Th2N2Te (space group I4/mmm, no. 139) by DD-r2SCANH with spin-orbit coupling => calculated E_gap 2.27 eV
SiAsS (space group Pnna, no. 52) by HSE06+D3 => calculated E_gap 3.02 eV
GeTa2O6 (space group Cc, no. 9) by r2SCAN+rVV10 => bulk modulus B_0 136 GPa
Er2OsPt (space group Fm-3m, no. 225) by DFT-r2SCAN => volumetric mass density 15.35 g/cc, E_hull (compound itself excluded from the hull) 108 meV per atom, total density of states (TDOS) at E_F 0.28 per eV per atom
CuBe2InTe4 (space group I-42m, no. 121) by HSE06+D3 => net magnetic moment μ 0.00 Bohr magnetons per atom
Fe3CuAl4 (space group P4/mmm) by DFT-r2SCAN => net magnetic moment μ 0.00 Bohr magnetons per atom
Sn5As6 (0001) (space group P-3m1, no. 164) by DFT-r2SCAN => surface energy σ 0.30 J m⁻²
BaIn2Al2 (space group I4/mmm, no. 139) by r2SCAN+rVV10 => formation enthalpy -0.37 eV per atom
gold (Au) by r2SCAN+rVV10 => elongation of the Wulff polyhedron 1, flatness of the equilibrium crystal habit 1, Wulff area ratio A_{hkl}/A_total for the dominant form 44 %, mean specific surface energy of the Wulff polyhedron 1.30 J m⁻², formation energy ΔE_f for a 5 nm crystallite 0.176 eV per atom, equilibrium morphology sphericity 0.96 [measured: mean surface energy = 1.4 J/m² (solid-vapor)]
Zr3Sn2C2 (space group P-3m1, no. 164) by DFT-r2SCAN => volumetric mass density 7.09 g/cc, cohesive energy E_c 6.32 eV per atom, total density of states (TDOS) at E_F 0.231 per eV per atom
CaGa3Si (space group I4mm), interstitial H by DFT-r2SCAN => change in total magnetic moment of the cell on adding one H atom 0.00 μB
ThMnCu4 (space group F-43m, no. 216) by DFT-r2SCAN => magnetic energy difference ΔE = E_other − E_FM (lowest-energy other order) -9 meV per magnetic atom
WGe (space group P4/mmm, no. 123) by DFT-r2SCAN => calculated E_gap 0.00 eV
Zr6AlTe (space group Cmcm) by DFT-r2SCAN => cell volume per atom 21.9 Å^3/atom
Ni3Ta7O20 (space group Cmm2, no. 35), metal: Li by DFT-r2SCAN => reduction potential vs. Li 2.68 V, first-step Li uptake capacity 23 mAh/g
Ge2SeS2 (space group P2_1/c, no. 14) by DFT-r2SCAN => modulus of rigidity (G) 8 GPa, E 20 GPa